Computed values

- diamond cubic elemental silicon, (Sn_Si–Fe_i) defect complex, charge +1, spin 3/2, about C2v symmetry: DD-PBE0 on HSE06 geometries spin population summed over all Fe atoms 2.53 electrons, spin population summed over all Si atoms 0.41 electrons, spin population summed over all Sn atoms 0.06 electrons
- wurtzite gallium mononitride, (Fe_Ga–V_N) defect complex, charge 0, spin 2, about Cs symmetry: DD-PBE0 on HSE06 geometries spin population summed over all Fe atoms 3.63 electrons, spin population summed over all Ga atoms 0.07 electrons, spin population summed over all N atoms 0.29 electrons